Calculated properties

crystal	case	theory	remark	result
amorphous In-Zn oxide (In:Zn = 1:3)	Zn atom (bonded to 4 O; 3.82 Å from the defect) at an O vacancy (charge +2; the missing O was bonded to 1 In and 3 Zn; nearest metals Zn at 2.3 Å, Zn at 2.3 Å, Zn at 2.5 Å, In at 2.5 Å and Zn at 3.1 Å)	LAK on r2SCAN geometries	such values missed their lab check; a learned potential made the glass; includes a lasting rearrangement of the glass	⁶⁷Zn quadrupole coupling C_Q (eQV_zz/h) 23.7 MHz
amorphous Ga-Zn-O with Ga:Zn = 1:5	Zn atom (neighbours O at 1.87, 1.90 and 2.17 Å; H at 1.62 Å; nearest metal Zn at 2.95 Å; 1.62 Å from the defect) at an O vacancy holding one H (charge +1; as H on metal; the missing O was bonded to 1 Ga and 2 Zn; nearest metals Zn at 1.7 Å, Zn at 1.8 Å, Ga at 2.9 Å, Zn at 3.0 Å and Zn at 3.5 Å)	r²SCAN	such values missed their lab check; a learned potential made the glass	⁶⁷Zn quadrupole coupling C_Q (eQV_zz/h) 32.1 MHz; asymmetry η$_Q$ of the quadrupole coupling tensor 0.44